Ba₂MgTe₂Cl₂ (I4/mmm) by r2SCAN+rVV10+SOC -> mean atomic volume 35.6 Å3/atom
ordered Ga₀.₄Al₀.₆N (Imm2), at a pressure of 5 GPa by r²SCAN -> mean atomic volume 10.6 Å3/atom
CoNiSi₂ (P4mm), cell parameters taken from PtNiSi₂ by AM05 -> net spin moment 0.03 Bohr magnetons per atom
WIr₂Ni (I4/mmm) by r²SCAN -> electronic DOS in a window of about ±0.2 eV centered on the Fermi energy 0.859 states/eV per atom, average Fermi velocity 3.621 10⁵ m/s
Nb3Co2Al3 (P-62m) by PET-OMat-S (machine-learned potential) -> c44 37.57 GPa, Poisson's ratio (Voigt–Reuss–Hill average) 0.377, vL (polycrystal) 5.745 km s⁻¹, transverse elastic wave velocity in the polycrystal 2.556 km s⁻¹, Debye temperature from elastic constants 343.9 K
CoIr₃Sb₄TeSe₃ (R3) by r²SCAN -> mean atomic volume 20.4 Å3/atom
MgCd₂Ir₉ (Imm2) by GGA-PBEsol -> mean atomic volume 14.7 Å3/atom
Be5Se2Te3 (I-4m2) by PET-OMAD-S (machine-learned potential) (remark: without LO-TO splitting) -> maximum zone-center phonon frequency (no LO-TO splitting) 565 cm^-1
Bi3Sb2S (P-3m1) by r²SCAN -> density ρ 8.388 g/cm³, average nearest-neighbor distance 3.078 Å, lattice constant a 4.476 Å, unit-cell edge length c 10.29 Å, average distance from the S site to its 6 nearest neighbors 3.024 Å
Al3GaSb2Bi2 (Fmm2), -3% uniaxial strain along [010] by CAM-B3LYP+SOC (remark: without LO-TO splitting) -> maximum zone-center phonon frequency (no LO-TO splitting) 339 cm^-1
Mg4SSeTe2 (R3m) by r²SCAN -> density ρ 3.330 g/cm³, average nearest-neighbor distance 2.602 Å, lattice constant a 4.330 Å, unit-cell edge length c 42.70 Å, average distance from the Mg site to its 4 nearest neighbors 2.662 Å
MgSc₂Pd₃ (P4/mmm), +2.4% uniaxial strain parallel to [110] by PBEsol+DMFT -> largest screened d-shell local moment in the paramagnetic phase 0.011 μ_B, maximum instantaneous local moment of a d shell 0.734 μ_B, quasiparticle mass enhancement 1.005
Li₄Hf₂ZnIn₅ (I4/mmm) by HSE -> electronic DOS in a window of about ±0.4 eV centered on the Fermi energy 0.306 states/eV per atom, mixing enthalpy with respect to P4/mmm Li₂HfZn₃ and P4/mmm Li₂HfIn₃ -0.471 meV/atom
Mg3VRh4 (P4/mmm) by GGA-PBEsol -> electronic DOS in a window of about ±0.2 eV centered on the Fermi energy 0.317 states/eV per atom, GH 75.87 GPa, VRH-averaged elastic modulus E 195.9 GPa, c11 274.1 GPa, c12 94.31 GPa, c13 113.5 GPa
Ga₅N₂P₂As (R3m) by PET-OMat-S (machine-learned potential) -> c44 44.79 GPa, Poisson's ratio (Voigt–Reuss–Hill average) 0.259, Vickers hardness HV from an empirical formula 7.419 GPa, vL (polycrystal) 5.580 km s⁻¹, transverse elastic wave velocity in the polycrystal 3.184 km s⁻¹, Debye temperature from elastic constants 405.1 K
Ge₃SeS₅ (R3) by HSE06+D3(BJ) -> mean atomic volume 19.2 Å3/atom